First-principles data

compound; functional; remark; 0 K thermochemical limit for the reaction [eV]
formation of the Hf(NH2)3⁺/NH2⁻ ion pair in electron collisions with free Hf(NH2)4 molecules; r2SCAN-D4//ωB97X-D3(BJ); not checked against measurements; 9.65
gas-phase dissociative ionization e⁻ + SiEt2Cl2 → SiEtCl2⁺ + C2H5 + 2 e⁻; CCSD(T)//ωB97X-D3(BJ); not checked against measurements; 11.00
reaction GeF3Br(g) + e⁻ → GeF2Br(g) + F⁻(g); B2GP-PLYP-D3(BJ)//ωB97X-D3(BJ); not checked against measurements; 1.82
gas-phase dissociative ionization e⁻ + ZrCpF2 → ZrF2 + Cp⁺ + 2 e⁻; r2SCAN-D4//ωB97X-D3(BJ); "not checked against measurements; a ground state's spin is unsure"; 12.66
the gas-phase dissociative ionization e⁻ + ZrEtCl3 → ZrCl3⁺ + C2H5 + 2 e⁻; ωB97M-V//ωB97X-D3(BJ); not checked against measurements; 10.69
the gas-phase dissociative electron attachment e⁻ + Ta(NtBu) → Ta⁻ + NtBu; CCSD(T)//ωB97X-D3(BJ); "not checked against measurements; an atom's spin-orbit lowering may be too small"; 5.94
gas-phase EI fragmentation of Rh(allyl) giving Rh⁺ + allyl• + 2e⁻; r2SCAN-D4//ωB97X-D3(BJ); "not checked against measurements; an atom's spin-orbit lowering may be too small"; 10.70
gas-phase ion-pair formation e⁻ + WO(NMe2) → WO⁺ + NMe2⁻ + e⁻; PBE0-D3(BJ)//ωB97X-D3(BJ); not checked against measurements; 11.05
dissociative ionization of gaseous SiHBr2I into SiHBr2 + I⁺ + 2 e⁻ by electron impact; r2SCAN-D4//ωB97X-D3(BJ); not checked against measurements; 13.33
the gas-phase dissociative electron attachment e⁻ + CHI2 → CI2⁻ + H; r2SCAN-D4//ωB97X-D3(BJ); not checked against measurements; 1.54
gas-phase dissociative ionization e⁻ + AlCl(NHMe) → AlCl⁺ + NHMe + 2 e⁻; CCSD(T)//ωB97X-D3(BJ); not checked against measurements; 11.43
Mo⁺ + S⁻ ion-pair channel in gas-phase electron–MoS collisions; CCSD(T)//ωB97X-D3(BJ); not checked against measurements; 8.79
the gas-phase dissociative electron attachment e⁻ + HfH → Hf + H⁻; CCSD(T)//ωB97X-D3(BJ); "not checked against measurements; an atom's spin-orbit lowering may be too small"; 2.08
electron-attachment-induced fragmentation of vapor-phase CoCl(CO) into Co(CO)⁻ and neutral Cl; r2SCAN-D4//ωB97X-D3(BJ); not checked against measurements; 3.69
the gas-phase ion-pair formation e⁻ + CH2FI → CHFI⁺ + H⁻ + e⁻; CCSD(T)//ωB97X-D3(BJ); not checked against measurements; 11.54
the gas-phase dissociative ionization e⁻ + GaMe3 → GaMe2⁺ + CH3 + 2 e⁻; r2SCAN-D4//ωB97X-D3(BJ); not checked against measurements; 8.98
reaction BeBr2(g) + e⁻ → BeBr(g) + Br⁻(g); B2GP-PLYP-D3(BJ)//ωB97X-D3(BJ); not checked against measurements; 1.49
the gas-phase dissociative electron attachment e⁻ + SbH2(vinyl) → SbH(vinyl) + H⁻; ωB97M-V//ωB97X-D3(BJ); not checked against measurements; 1.95
formation of the HfCl3⁺/SiH3O⁻ ion pair in electron collisions with free HfCl3(OSiH3) molecules; r2SCAN-D4//ωB97X-D3(BJ); not checked against measurements; 10.62
gas-phase dissociative ionization e⁻ + Al(MeCp)Me → AlMe⁺ + MeCp + 2 e⁻; B2GP-PLYP-D3(BJ)//ωB97X-D3(BJ); not checked against measurements; 9.63
electron-impact ion-pair formation from gas-phase LaHCl2 giving LaCl2⁺ and H⁻; B2GP-PLYP-D3(BJ)//ωB97X-D3(BJ); not checked against measurements; 8.18
electron-impact ion-pair formation from gas-phase BBrI2 giving BBrI⁺ and I⁻; r2SCAN-D4//ωB97X-D3(BJ); not checked against measurements; 7.28
reaction CH2FCl(g) + e⁻ → CH2Cl(g) + F⁻(g); B2GP-PLYP-D3(BJ)//ωB97X-D3(BJ); not checked against measurements; 1.24
electron-attachment-induced fragmentation of vapor-phase SF3Br into SF2Br⁻ and neutral F; ωB97M-V//ωB97X-D3(BJ); not checked against measurements; 0.15